Computed values

| compound | symmetry | system | functional | ΔQ (0/-1) [amu^½ Å] | largest atomic displacement between the 0 and -1 charge states [angstrom] |
|---|---|---|---|---|---|
| monoclinic HfO2 | P21/c | substitutional Tc impurity at the Hf site, net spin 3 μB at charge 0 and 2 μB at charge -1 | r2SCAN | 1.42 | 0.13 |